Simulation summary

tetragonal scheelite BiVO4 (I41/a, No. 88), (101)-oriented surface, d_slab = 9.3 Å
functional: r²SCAN+D3(BJ)-ATM
calculated energy band gap: 2.87 eV

Ti3Ir2NiGa3 (P-62m, No. 189), (10-10)-oriented surface, d_slab = 18.4 Å
functional: r²SCAN+rVV10
calculated energy band gap: 0.00 eV

TaIr (I41/amd, No. 141), (101)-oriented surface, d_slab = 10.6 Å
functional: HSE06
calculated energy band gap: 0.00 eV

Fe7Co (I4/mmm), (100) surface, 9.9 Å film
functional: MS0
remark: doubtful: it includes the strain energy of another functional's geometry
surface energy σ: 2.52 J/m²

BaZn2Ga5 (Immm, No. 71)
functional: r2SCAN
atomic volume: 20.2 A^3/atom

rhombohedral EuOF, (0001)-oriented surface, d_slab = 12.8 Å
functional: BEEF-vdW
calculated energy band gap: 0.00 eV

RbScO2, (110) film, with a thickness of about 10 Å, orientation given in the ordered crystal's own axes
functional: r2SCAN
VBM depth below vacuum: 4.47 eV

LaPtBi (P63mc, No. 186), (11-20)-oriented surface, d_slab = 9.4 Å
functional: r²SCAN+SOC
remark: doubtful: it includes the strain energy of another functional's geometry
surface energy σ: 0.84 J/m²

Ba4SbTe2Cl (I4/mmm), (100) surface, 6.9 Å film
functional: HSE06
surface energy σ: 0.26 J/m²

Bi4Te3S3 (Pmn21, No. 31)
functional: r²SCAN+D3(BJ)
electron effective mass: 0.29 m_e

Sc5In2AlN8 (C222), C substituting for N (next to 1 Al, 1 In and 4 Sc), 1 in 16
functional: LDA
remark: doubtful: it includes the strain energy of another functional's geometry
energy of substitution: 4.44 eV

rutile TiO2, (001)-oriented surface, d_slab = 7.4 Å
functional: r²SCAN+rVV10
E_vac − E_CBM: 4.09 eV
experiment: TiO2 (rutile, P42/mnm): electron affinity 3.9 eV (approximate)

Pt5Au4 (I4/mmm, No. 139)
functional: r2SCAN
cell parameter a: 8.577 Å
cell parameter along the c axis: 3.967 Å

TaNi4Ga (C2/m), (010) surface, 11.7 Å film
functional: r²SCAN+rVV10
remark: doubtful: it includes the strain energy of another functional's geometry
surface energy σ: 2.89 J/m²

Rh3Mg2In (P4/mmm)
functional: HSE06
calculated energy band gap: 0.00 eV

Ca2Ni (Pnma, No. 62), (010)-oriented surface, d_slab = 5.9 Å
functional: HSE12s
electron work function: 2.82 eV